DFT (PBEsol) run on Co3Ti3Ge2Si in #174 finished: formation energy = -0.72 eV per atom
PET-OMAD-S (machine-learned potential) run on Sr2Hg4CdAl in R-3m finished: formation energy = -0.38 eV per atom